{"compound": "rhombohedral TcO3Cl", "space_group": "R3m", "method": "r2SCAN+rVV10", "computed smallest direct gap [eV]": 3.36}